Computed values

Crystal; Space group; Case; Functional; Remark; Principal ⁶⁷Zn hyperfine value (smallest in size) [MHz]; Principal ⁶⁷Zn hyperfine value (middle in size) [MHz]; Principal ⁶⁷Zn hyperfine value (largest in size) [MHz]
α-Al2O3; R-3c; Zn on Al's site next to Zn on Al's site, charge -1, spin 1/2, about C1 symmetry, nucleus: Zn with 6 O at 1.92 to 2.16 Å, part of the defect, 2.08 Å from the atom with the most spin; HSE; "HSE06, which gave the structure, may spread the hole too far; the isotropic part lacks core polarization"; -21.3; -48.4; -56.0
silicon-I; -; Cr–Zn complex (Cr_i–Zn_Si), charge +1, spin 3/2, about C3v symmetry, nucleus: Zn with 4 Si at 2.28 to 2.55 Å and 1 Cr at 2.45 Å, part of the defect, 2.45 Å from the atom with the most spin; HSE; "may be spin-contaminated; rough, as it's sensitive to the k-mesh; the isotropic part lacks core polarization"; -1.43; -1.43; 5.43